Simulation summary

Q: What does PET-OMat-S (machine-learned potential) give for Ir2B3 (P63/mmc, no. 194) (remark: without LO-TO splitting)?
A: The top zone-centre optical mode is 638 cm-1.

Task: estimate the DFT (r2SCAN) result for fluorite-type AuIn2 (remark: without LO-TO splitting).
Answer: top zone-centre optical mode 119 cm-1